Simulation summary

Sc2CN (space group P4/mmm) was studied in PET-MAD-S 1.6 (machine-learned potential), where its formation energy equals -1.25 eV/atom.

SnSi3 (space group P21/m) was studied in DFT (LDA), where its formation energy equals 0.15 eV/atom.

Al4GaSc3N8 (space group #166) was studied in PET-OMat-S (machine-learned potential), where its formation energy equals -1.31 eV/atom.

Within PBE+D3(BJ), Ga4TeSeS2 (space group #156) is found to have a formation energy of -0.54 eV/atom.

InAl5P2As3Sb (space group #1) was studied in DFT-PBEsol (remark: doubtful: it includes the strain energy of another functional's geometry), where its formation energy equals -0.36 eV/atom.

Within DFT-PBEsol, LiCa2Mg2B3N6 (space group Fmmm) is found to have a formation energy of -1.02 eV/atom.

orthorhombic nickel germanide (space group #62) was studied in DFT-PBEsol (remark: doubtful: it includes the strain energy of another functional's geometry), where its formation energy equals -0.30 eV/atom.

Y2SiGeO7 (space group #8) was studied in DFT (LDA) (remark: doubtful: it includes the strain energy of another functional's geometry), where its formation energy equals -3.27 eV/atom.

Within PBE+D3(BJ), a nanosheet of ZrHfAs2Br2 (space group #10) (1 layer) is found to have a formation energy of -0.81 eV/atom.

Ga2SeS (space group P-3m1) was studied in PBE+D3(BJ), where its formation energy equals -0.63 eV/atom.

ordered Si2.5Ge1.5C (space group #119) was studied in rev-vdW-DF2 (remark: doubtful: it includes the strain energy of another functional's geometry), where its formation energy equals 0.32 eV/atom.

Within WC, a nanosheet of ReMoS4 (space group #6) (1 layer) (remark: doubtful: it includes the strain energy of another functional's geometry) is found to have a formation energy of -0.68 eV/atom.

A nanosheet of Ga5InTe6 (space group #8) (1 layer) was studied in r2SCAN+D3(BJ), where its formation energy equals -0.36 eV/atom.

Within DFT-PBEsol, Ge3STe2 (space group #8) is found to have a formation energy of -0.15 eV/atom.

Within rev-vdW-DF2, TaTlS3 (space group #62) (remark: doubtful: it includes the strain energy of another functional's geometry) is found to have a formation energy of -0.95 eV/atom.

Within DFT-PBE, Pb3As2O8 (space group #5) (remark: doubtful: it includes the strain energy of another functional's geometry) is found to have a formation energy of -1.27 eV/atom. As measured, Pb3As2O8 (P21/c) has a formation enthalpy of -1.4193 eV/atom (298 K).

Within DFT-PBEsol, Al2Ga4Sb2PN3 (space group #6) is found to have a formation energy of -0.22 eV/atom.

InAl3Sc6N10 (space group #6) was studied in DFT-PBE (remark: doubtful: it includes the strain energy of another functional's geometry), where its formation energy equals -1.60 eV/atom.

Within RPBE, Ti2NbVSi8 (space group Pmm2) (remark: doubtful: it includes the strain energy of another functional's geometry) is found to have a formation energy of -0.41 eV/atom.

InNa3 (space group #225) was studied in PET-OMat-S (machine-learned potential), where its formation energy equals -0.07 eV/atom.

Within DFT (r2SCAN), silver lanthanum tungstate (LaAgW2O8) (space group #12) (remark: doubtful: it includes the strain energy of another functional's geometry) is found to have a formation energy of -2.47 eV/atom.

Cd2MgSeTe2 (space group #156) was studied in WC (remark: doubtful: it includes the strain energy of another functional's geometry), where its formation energy equals -0.60 eV/atom.

ruthenium diboride (RuB2) (space group #59) was studied in DFT (r2SCAN), where its formation energy equals -0.31 eV/atom.

Within DFT-PBE, Ti2N2O (space group Cmc21) (remark: doubtful: it includes the strain energy of another functional's geometry) is found to have a formation energy of -1.84 eV/atom.